[r2SCAN] Mn2B3 (space group Cmcm), (131) surface, ending in B over B and MnB: magnetic moment within the atomic spheres of the uppermost Mn atoms = 3.00 μB
[HSE06] PNF2 (space group Cmc21), F on N's site: (+1/0) CTL above the VBM = 1.47 eV, donor ionization energy (+1/0) = 6.19 eV
[r2SCAN] cubic Ru2FeAl (space group Fm-3m), (110) surface, Ru2FeAl-terminated, with Ru2FeAl beneath: γ_surf = 2.6 J m-2
[r²SCAN with HSE06 band edges] Ga8SbAs7 (space group F-43m), As on Sb's site, in the growth that favours it most (remark: Its formation energy is below zero at every Fermi level, so either the crystal takes up this defect in bulk, or a competing phase that would limit it isn't listed): formation energy for E_F in the middle of the band gap = -0.36 eV
[r²SCAN with HSE06 band edges] MoO3 (space group P63/m), N on O's site, site 6h at 0.5 0.42 0.25 (remark: further charges may be stable): ZPL for capture of a valence-band hole (initial charge state -1) = 2.19 eV, lattice relaxation energy for hole capture by the -1 charge state = 0.84 eV, ⟨ħω⟩ (h⁺ capture, initial q = -1) = 56 meV, Huang–Rhys factor (lower bound) for hole capture in the -1 charge state = 15.1, classical activation barrier to radiationless hole capture at a centre of charge -1 = 0.53 eV, PL peak position for radiative hole capture by the -1 charge state = 1.34 eV
[r2SCAN] monoclinic InGa2AlO6 (space group C2/c), (001) surface, O-terminated, with 2 O beneath, from the bulk band edges: conduction band minimum below the vacuum level = 4.7 eV
[HSE06] orthorhombic C4H7ClN2Na2O4S (space group Imma), C-site vacancy: acceptor ionization energy (0/-1) = 1.60 eV, (0/-1) CTL below the CBM = 2.25 eV, (-1/-2) CTL above the VBM = 3.10 eV, (-1/-2) CTL below the CBM = 0.75 eV
[r²SCAN with HSE06 band edges] cubic hafnium pyrovanadate (HfV2O7) (space group Pa-3), Mo-on-vanadium substitution (remark: further charges may be stable): (+1/0) CTL above the VBM = 3.41 eV, donor ionization energy (+1/0) = 0.73 eV
[HSE06] cubic GeSi7 (space group P-43m), (111) surface, terminated by 4 Si, with GeSi3 beneath, from the bulk band edges: conduction band minimum below the vacuum level = 4.2 eV
[r2SCAN] B2 GdCd, (110) surface, GdCd-terminated, with GdCd beneath: γ_surf = 1.0 J m-2
[r2SCAN] orthorhombic CaRh2B2 (space group Fddd), neutral B-site vacancy, B-rich growth conditions: unrelaxed formation energy E_f = 1.90 eV, ΔM_tot = 0.0 μB
[r2SCAN] AgMgVO4 (space group Pnma), (110) surface, ending in O over O: energy of occupied surface states above the valence band maximum = 0.36 eV, isotropic surface stress f (tensile positive) = 0.7 N/m
[r2SCAN] orthorhombic Mg2GaPN4 (space group Pmn21), (010) surface, terminated by 2 Mg, with 2 N beneath, from the bulk band edges: IP = 4.5 eV
[HSE06] orthorhombic C6H2Cl4InN2S4 (space group Cmcm), (001) surface, terminated by 0.5 Cl (out of S2Cl), with a half-occupied layer of InCl2, N, S2Cl0.5 (out of S2Cl), 2 C, C2H2, 2 C and S2Cl beneath, from the bulk band edges: IP = 6.8 eV
[r2SCAN] BaFeIrP2 (space group I4/mmm), random alloy: ΔH_f = -0.9 eV per atom
[r²SCAN with HSE06 band edges] LaCuTeS (space group P21/c), Mg on La's site: acceptor ionization energy (0/-1) = 0.01 eV, (0/-1) CTL below the CBM = 1.05 eV
[r²SCAN+U] trigonal NiSnTeO6 (space group P-31c), (10-10) surface, terminated by NiO2 (out of NiTeO4), with TeO2 (out of NiTeO4) and Sn2O4 beneath: magnetic moment within the atomic spheres of the uppermost Ni atoms = 1.59 μB
[r2SCAN] NaCl-type dysprosium arsenide, neutral Dy-site vacancy, Dy-rich growth conditions: E_form = 6.8 eV
[HSE06] orthorhombic ruthenium sesquisilicide, Al-on-Si substitution, 8d: 0.18, 0.06, 0.59: acceptor ionization energy (0/-1) = 0.00 eV, (0/-1) CTL below the CBM = 1.09 eV
[r²SCAN+rVV10] Cs2ZnBr4 (space group Pnma), (100) surface, ending in Br over Cs, from the bulk band edges: conduction band minimum below the vacuum level = 1.6 eV
[HSE06] monoclinic Hf3O3N2 (space group Cm), Mn-on-Hf substitution, on the 2a site, fractional coordinates 0.73, 0, 0.88: (+2/+1) CTL above the VBM = 0.08 eV, (+2/+1) CTL below the CBM = 4.47 eV, (+1/0) CTL above the VBM = 0.90 eV, donor ionization energy (+1/0) = 3.64 eV, acceptor ionization energy (0/-1) = 1.29 eV, (0/-1) CTL below the CBM = 3.26 eV
[r²SCAN+rVV10] monoclinic thulium nitrate (Tm(NO3)3) (space group P21/c), (101) surface, terminated by O (out of NO3), with O (out of NO), a half-occupied layer of O, N (out of NO), TmO, NO2 (out of NO3) and NO2 beneath, from the bulk band edges (remark: 4f levels left out): conduction band minimum below the vacuum level = 4.2 eV
[HSE06] β-gallium oxide, Mg-on-Ga substitution complexed with a Ca-on-Ga substitution: binding energy E_b (Fermi level in the middle of the gap, positive if bound) = -0.46 eV, binding energy E_b (Fermi level at the conduction band minimum, positive if bound) = -0.46 eV, binding energy E_b (neutral pair from neutral constituents, positive if bound) = 0.18 eV
[r²SCAN with HSE06 band edges] cubic tetracalcium trialuminate (Ca4Al6O13) (space group I-43m), O-site vacancy, on the 2a site, fractional coordinates 0, 0, 0 (remark: further charges may be stable): (+2/+1) CTL above the VBM = 1.69 eV, (+2/+1) CTL below the CBM = 3.88 eV, (+1/0) CTL above the VBM = 3.80 eV, donor ionization energy (+1/0) = 1.76 eV
[PBE0] quartz (silica) (space group P3221), F interstitial complexed with a N-on-O substitution (remark: N_O–F_i can rearrange into a lower defect; F_i can rearrange into a lower defect): binding energy E_b (N_O[+1] + F_i[0] -> (N_O–F_i)[+1], positive if bound) = 3.06 eV, binding energy E_b (N_O[0] + F_i[0] -> (N_O–F_i)[0], positive if bound) = 2.69 eV, binding energy E_b (N_O[0] + F_i[-1] -> (N_O–F_i)[-1], positive if bound) = 0.22 eV, binding energy E_b (N_O[-1] + F_i[-1] -> (N_O–F_i)[-2], positive if bound) = -1.09 eV
[r²SCAN+rVV10] La6Bi5Te (space group C2/m), (10-1) surface, ending in La6Bi5Te over La6Bi5Te: isotropic surface stress f (tensile positive) = 0.8 N/m
[HSE06] orthorhombic Sr6Pt(CN2)2N3 (space group P21212), (110) surface, terminated by 2 Sr, with N, C, Sr, N, 2 N, N, Sr, C, N, 2 Sr, Sr, N, Sr, N and N beneath, from the bulk band edges: IP = 3.2 eV
[HSE06] orthorhombic CaZnO2 (space group Pnma), (100) surface, O-terminated, with CaZn beneath, from the bulk band edges: conduction band minimum below the vacuum level = 4.2 eV
[r2SCAN] orthorhombic BaPd (space group Cmcm), (001) surface, BaPd-terminated, with BaPd beneath: isotropic surface stress f (tensile positive) = 0.6 N/m
[r²SCAN+rVV10 with HSE06 band edges] tetragonal Ga2TeSe4 (space group I4/m), Br-on-Se substitution: (+1/0) CTL above the VBM = 1.47 eV, donor ionization energy (+1/0) = 0.73 eV, acceptor ionization energy (0/-1) = 1.50 eV, (0/-1) CTL below the CBM = 0.70 eV
[r2SCAN] ZrPd5 (space group Cmmm), (010) surface, ending in 2 Pd over ZrPd: isotropic surface stress f (tensile positive) = 1.5 N/m
[HSE06] monoclinic benzene chromium tricarbonyl (C9H6CrO3) (space group P21/m), O-site vacancy, 4f site at (0.43, 0.06, 0.28): acceptor ionization energy (0/-1) = 4.02 eV, (0/-1) CTL below the CBM = 0.15 eV